MoIrZn in P4mm, 193Ir Mössbauer spectrum | DFT (r2SCAN) | mean isomer shift δ with respect to metallic iridium 0.75 mm/s
C₉H₃N₃ in C2/c | hybrid DFT (HSE06) | theoretical E_g^dir 4.11 eV | theoretical fundamental gap including spin–orbit effects 4.11 eV
C₇H₉CoNO₇ in P1̄ | r²SCAN+U+rVV10 | net spin moment 0.12 Bohr magnetons per atom
Ni₁₄CrMo in P4/mmm | DFT (r2SCAN) | mean atomic volume 10.9 Å^3/atom